{"compound": "Pca2_1 ZrO2 (101) slab in vacuum (8 cation layers)", "system": "polar axis c, with 1 × (3 O replaced by 2 N) on each face per 37 Å² cell, faces named by its polarization as cut", "method": "one-shot HSE06 on r²SCAN+rVV10 orbitals and geometries", "remark": "not checked against measurements; the film left that phase as it relaxed, and what it became depends on the search; the k-mesh can miss a band edge", "ionization energy at the positive polar face [eV]": 5.84, "IP (P⁻ surface) [eV]": 5.89, "electron affinity (positive polarization face) [eV]": 1.53, "depth of the conduction band minimum below the vacuum level of the negative polar face [eV]": 1.57, "calculated E_g (counting any surface states) [eV]": 4.32}
{"compound": "(2×1)-reconstructed Si(100) surface with each dimer capped by one NH2 and one H and all NH2 on the same side of the row", "system": "band of the rock of NH2 bonded to Si (mixed with the Si-N stretch of NH2 bonded to Si; the lower in wavenumber of 2 such; 3 modes per cell) at the reacting site after the step N-H* + MoO2Cl2 → N-MoO2Cl* + HCl, lateral cell size 1.2 nm²", "method": "r²SCAN+rVV10", "remark": "the product may have lower forms", "lower end of the band's harmonic frequency range [cm-1]": 821, "harmonic wave number of the uppermost mode in the band [cm-1]": 834}
{"compound": "Cu", "space_group": "Fm-3m, cubic", "system": "decohesion at a (111) layer of indium atoms substituting for copper, 4.52 In atoms/nm² (1 per 4 primitive surface cells), charge-neutral supercell, cleaved between atomic layers 2.06 Å apart", "method": "DFT (r2SCAN)", "remark": "not checked against measurements", "change in the work of rigid separation from the pure host value, per indium atom [eV]": -0.90, "σ_max of the rigid traction–separation curve [GPa]": 17.9, "peak traction change Δσ_max/σ_max,0 relative to the pure crystal [%]": -19.4}
{"compound": "the gas-phase dissociative electron attachment e⁻ + CuHCl → CuH + Cl⁻", "method": "PBE0-D3(BJ)//ωB97X-D3(BJ)", "remark": "not checked against measurements", "thermochemical threshold at 0 K [eV]": -0.97}
{"compound": "gas-phase reaction BH3(thf) → BH3 + THF", "system": "thf: tetrahydrofuran", "method": "r²SCAN-D4//PBE0-D3(BJ)", "remark": "this method missed its lab check", "enthalpy of bond dissociation at 298 K [kJ mol⁻¹]": 92.5}
{"compound": "Y,Ge-codoped t-Hf0.5Zr0.5O2 (P42/nmc) with 6.25% Y and 3.12% Ge on the cation sublattice and 1.56% of O sites vacant for charge compensation", "system": "0 GPa, Zr15Hf14Y2GeO63 quasirandom supercell, single configuration", "method": "DFT (r2SCAN)", "remark": "not checked against measurements", "⟨ε_∞⟩": 4.81}
{"compound": "isolated Rh atom on free-standing monolayer h-BN with a four-atom hole (one N and its 3 neighbours) passivated by one H on each of its 6 rim atoms", "system": "at its final position after adsorption", "method": "r²SCAN+rVV10", "remark": "this method missed its lab check", "perpendicular distance from the mid-plane of the sheet [Å]": 1.84}
{"compound": "amorphous InZnO_x (In/Zn = 5/1)", "system": "In atom (neighbours O at 2.08, 2.13, 2.15, 2.18 and 2.21 Å; H at 1.89 Å; nearest metal Zn at 3.13 Å; 1.89 Å from the defect) at an O vacancy holding one H (charge +1; as H on metal; the missing O was bonded to 4 In; nearest metals In at 2.2 Å, In at 2.3 Å, In at 2.5 Å, In at 2.7 Å and Zn at 2.9 Å)", "method": "HSE06 on r²SCAN geometries", "remark": "such values missed their lab check, which had only other elements; a learned potential made the glass", "¹¹⁵In NMR quadrupolar coupling parameter C_Q [MHz]": 151, "EFG asymmetry parameter η": 0.59}
{"compound": "t-Hf0.5Zr0.5O2 (100) slab in vacuum (P42/nmc, 5 cation layers)", "system": "pristine surface, alternating planes of hafnium and zirconium, indexed using lattice parameters 3.6, 3.6 and 5.2 Å", "method": "r²SCAN+rVV10", "remark": "not checked against measurements", "surface energy σ (mean of both faces) [J/m2]": 1.90, "energy with respect to the bulk monoclinic (P21/c) phase [meV per cation]": 972.9, "E_rel of the parent crystal (reference: bulk monoclinic P21/c) [meV per cation]": 94.5, "magnitude of the vacuum potential step across the slab [eV]": 0.00}
{"compound": "ordered InAs0.25P0.75", "space_group": "P-43m, cubic", "system": "Cl_P defect, chemically ordered alloy", "method": "hybrid DFT (HSE06)", "transition level (2+/0) above E_v [eV]": 1.07, "transition level (2+/0) below E_c [eV]": 0.08}
{"compound": "amorphous mixed oxide of indium, gallium and zinc in the atomic proportions 4:1:1", "system": "O atom (bonded to 3 In and 1 Zn; 2.96 Å from the defect) at an O vacancy holding one H (charge -1; as H on metal; the missing O was bonded to 3 In and 1 Zn; nearest metals Ga at 1.7 Å, In at 1.7 Å, In at 2.5 Å, In at 2.9 Å and Zn at 3.2 Å)", "method": "LAK on r²SCAN geometries", "remark": "such values missed their lab check; a learned potential made the glass; metals trap two of the electrons, and in HSE06 such forms are almost never as stable as charge +1", "¹⁷O quadrupole coupling C_Q (eQV_zz/h) [MHz]": 1.87}
{"compound": "ReGe2", "space_group": "C2/m, monoclinic", "system": "r2SCAN-optimized geometry with lattice parameters b < c < a", "method": "LAK", "product of bulk resistivity and electron mean free path ρ_0λ (constant λ, conductivity averaged over directions) [×10⁻¹⁶ Ω m²]": 42.3}
{"compound": "the gas-phase dissociative electron attachment e⁻ + SnCl4(py) → SnCl4⁻ + pyridine", "system": "py: pyridine", "method": "ωB97M-V//ωB97X-D3(BJ)", "remark": "not checked against measurements", "thermochemical threshold at 0 K [eV]": -1.77}
{"compound": "gaseous FeH(CO)3", "system": "name: tricarbonylhydridoiron", "method": "ωB97M-V//ωB97X-D3(BJ)", "remark": "not checked against measurements", "IE_v [eV]": 7.92, "EA_vert [eV]": 0.96}
{"compound": "cation-deficient wurtzite ZnO with 2.08% of cation sites vacant to compensate Si on 2.08% of cation sites", "system": "σ = 0, monodomain, single SQS configuration, Zn46SiO48", "method": "hybrid DFT (HSE06)", "remark": "not checked against measurements", "piezoelectric coefficient e33 [C/m2]": 1.14, "piezoelectric coefficient e31 [C/m2]": -0.56, "piezoelectric coefficient e15 [C/m2]": -0.42, "thin-film piezoelectric stress constant e31,f (clamped) [C/m2]": -1.09}
{"compound": "Ne–Ir pair (neutral atoms, isolated)", "system": "lowest-energy electronic solution found, head-on encounter, energy as E_CM", "method": "scalar-relativistic CCSD(T)", "remark": "not checked against measurements; lacks spin-orbit coupling, which matters here", "r_min at 3 eV [Å]": 1.762, "r_min at 10 eV [Å]": 1.459, "r_min at 30 eV [Å]": 1.220}
{"compound": "Ge(GeH3)3-H oxidation at the Ge-H bond (Ge cluster model, oxidant: HO2⁻, solvent: water)", "system": "3 additional explicit water molecules, 1 M etchant, single-step oxidation", "method": "ωB97M-V/SMD//B3LYP-D4", "remark": "this method missed its lab check; probably too high, as this functional overestimates saddles with a long O-O bond; ωB97M-V's barriers for Ge and SiGe are far above those from measured etch rates", "maximum Gibbs energy rise from the reactants or any minimum to a later transition state at 25 °C [kJ mol⁻¹]": 127.7, "log10 of the Eyring rate constant per bond (s⁻¹) at 25 °C and 1 M etchant": -9.6, "log_10 of the per-bond second-order Eyring rate constant (M⁻¹ s⁻¹) at 25 °C in the dilute limit": -9.6}
{"compound": "AlN(0001), with NH2 on three in four of the top Al atoms and NH3 on the rest, carrying the product of N-H* + MoOCl4 → N-MoOCl3* + HCl", "system": "reaction MoOCl3* + H2 → MoHCl3(OH)*, 1.00 nm² cell, gas at 10 Pa", "method": "transition-state theory on rev-vdW-DF2//r²SCAN+rVV10", "remark": "not checked against measurements; the polar slab has an unscreened field; the precursor's own reaction is doubtful; the reference surface relaxed to a lower form; with estimated vibrations", "log10 of the surface reaction rate constant relative to the adsorbed state, k in s⁻¹, T = 250 °C": -8.6}
{"compound": "gas-phase reaction WBr4 + NH3 → WBr3(NH2) + HBr", "method": "transition-state theory on PBE0-D3(BJ)", "remark": "not checked against measurements; the barrier from the reactants' complex may be much higher", "log10 k_eff (s⁻¹) per molecule at 100 Pa co-reactant pressure and 200 °C": -2.6, "log10 k_eff (s⁻¹) per molecule at 100 Pa co-reactant pressure and 300 °C": -1.5, "log10 k_eff (s⁻¹) per molecule at 100 Pa co-reactant pressure and 400 °C": -0.7}
{"compound": "Si vacancy with added 4 H near the interface of SiO2 on Si(001) (model 3)", "system": "Si side of interface 1, d = 3.4 Å", "method": "hybrid DFT (HSE06)", "remark": "one site in one model; a nearby site is lower; a lower state of another sort isn't counted; includes a wider rearrangement of the stack; not checked against measurements", "defect passivation energy with chemical potentials set by H2 molecules (Fermi energy at Si midgap, negative if exothermic) [eV]": -2.76}
{"compound": "hydrogenated amorphous silicon-carbon alloy (a-SiC:H) with 42 at.% H (model composition Si40C44H60)", "system": "one CO molecule, most favorable site in one cell, center to nearest glass atom 2.43 Å before insertion, shortest contact after insertion 2.40 Å for C–H, no thermal motion", "method": "r²SCAN+rVV10", "remark": "the glass is a bond-switching model; for the intact gas, which may also react with the glass", "ω_harm of the guest (highest mode, fixed host) [cm-1]": 2160, "2nd highest guest harmonic frequency in the frozen-host approximation [cm-1]": 150, "3rd highest harmonic frequency of the guest (host atoms fixed) [cm-1]": 140, "rigid-host harmonic frequency ω of guest mode 4 (in descending order of frequency) [cm-1]": 130, "rigid-host harmonic frequency ω of guest mode 5 (in descending order of frequency) [cm-1]": 70, "rigid-host harmonic frequency ω of guest mode 6 (in descending order of frequency) [cm-1]": 50}
{"compound": "an isolated pair of neutral Ga and Lu atoms", "system": "lowest electronic state found, the interaction energy over the bare nuclei's repulsion", "method": "scalar-relativistic r²SCAN", "remark": "not checked against measurements", "screening function at an interatomic distance of 0.35 Å": 0.0857, "screening function at an interatomic distance of 0.4 Å": 0.0659, "screening function at an interatomic distance of 0.45 Å": 0.0517, "screening function at an interatomic distance of 0.5 Å": 0.0412, "screening function at an interatomic distance of 0.6 Å": 0.0265, "screening function at an interatomic distance of 0.7 Å": 0.0169}
{"compound": "interstitial O2 in a-InGaZnO with In:Ga:Zn = 3:2:1", "system": "void-adjacent site where it sits as triplet O2 in charge state 0, neither O bonded to a metal", "method": "HSE06 (relaxed in HSE06)", "remark": "a learned potential made the glass; not checked against measurements, and a related check on crystals missed; one site in one model; includes a lasting rearrangement of the glass", "transition level (0/2−) below E_c [eV]": 0.07, "double acceptor level (1−/2−) below E_c [eV]": 0.32}
{"compound": "gas-phase oxidative addition Rh(MeCp) + H2 → RhH2(MeCp)", "method": "PBE0-D3(BJ) on a saddle from the learned potential OrbMol-v2", "remark": "not checked against measurements; DFT didn't confirm this saddle", "transition-state electronic energy relative to the separated reactants (triplet path, step 1 of 2) [kJ/mol]": -2.3, "transition-state electronic energy relative to the separated reactants (triplet path, step 2 of 2) [kJ/mol]": -62.6}
{"compound": "HBr/a-SiO2 (2.1 OSiMe3 nm⁻², 2.1 OH nm⁻²)", "system": "molecular adsorption, coverage 0.69 nm⁻²", "method": "r²SCAN+rVV10", "remark": "one small patch, and a learned potential made the glass; the surface is metastable, as it has a lower form", "net QTAIM charge of the adsorbate [e]": -0.02, "adsorption-induced vacuum level shift [eV]": 0.19}
{"compound": "O–Cl pair (neutral atoms, isolated)", "system": "lowest electronic state found, relative to the separated-atom limit", "method": "scalar-relativistic r²SCAN", "remark": "not checked against measurements", "interaction energy at a separation of 0.1 Å [eV]": 10137.8, "interaction energy at a separation of 0.125 Å [eV]": 7122.1, "interaction energy at a separation of 0.15 Å [eV]": 5265.8, "interaction energy at a separation of 0.2 Å [eV]": 3141.0, "interaction energy at a separation of 0.25 Å [eV]": 1990.0, "interaction energy at a separation of 0.3 Å [eV]": 1316.3}
{"compound": "gas-phase dissociative electron attachment e⁻ + Si(NsBu2) → Si⁻ + NsBu2", "method": "r²SCAN-D4//ωB97X-D3(BJ)", "remark": "not checked against measurements", "thermochemical threshold at 0 K [eV]": 2.13}
{"compound": "ClF3 adsorbed on Mo(110), with half a layer of O in threefold hollows (2×1)", "system": "coverage 0.89 per nm², reacted: split into Cl (on Mo) and 3 × F (on Mo), 3 Cl-F bonds opened", "method": "rev-vdW-DF2", "length of the shortest adsorbate-to-surface Cl-Mo bond [Å]": 2.47}
{"compound": "the aqueous cleavage of the Si-N bond of Si(OH)3-NHSi(CH3)3 (a cluster model of SiCN) by H3PO4", "system": "3 further explicit waters, etchant at 1 mol/L, associative path", "method": "ωB97M-V/SMD//B3LYP-D4", "remark": "this method missed its lab check", "relative Gibbs energy of the pre-reactive complex (25 °C, separated reactants as zero) [kJ mol⁻¹]": 6.4, "ΔG‡(TS1) vs. separated reactants (Si–O formation, 25 °C) [kJ mol⁻¹]": 13.2, "Gibbs free energy of the intermediate (adduct) relative to the separated reactants at 25 °C [kJ mol⁻¹]": -3.9, "G_rel of transition state 2 (H transfer and Si–N bond rupture, 25 °C, zero at the isolated reactants) [kJ mol⁻¹]": 17.9, "ΔG(separated reactants → product complex) at 25 °C [kJ mol⁻¹]": -61.6}
{"compound": "InGaZnO4 (amorphous, quench rate = 3 K/ps)", "system": "hydroxyl's O at an O vacancy holding two H (charge +2)", "method": "r²SCAN ΔSCF", "remark": "a learned potential made the glass; some sites include a lasting rearrangement of the glass", "O 1s binding energy shift scatter (1σ, 7 sites) [eV]": 0.49}
{"compound": "V_O in an a-Al2O3 stack with Mo(110) electrodes on both sides and 6.2 excess O/nm²", "system": "N = 8.9×10¹³ cm⁻², a-Al2O3 site coordinated to 3 Al, 8.2 Å from the electrode's outermost plane at interface 1", "method": "DFT (r2SCAN)", "remark": "one site in one model; only metastable here", "defect charge state q at the Fermi level of the electrode [e]": 0.00, "defect-to-electrode electron transfer (Bader charge analysis)": 0.00, "shortest distance across the vacancy, Al-Al [Å]": 2.84}
{"compound": "surface reaction CpH(ads) → Cp(ads) + H(ads) on CoSi2(110) with Co/Si termination", "method": "RPBE//rev-vdW-DF2", "E_TS − E_IS, with the adsorbed reactant as initial state [eV]": 1.11, "TS energy vs. gas-phase reactant [eV]": 0.70}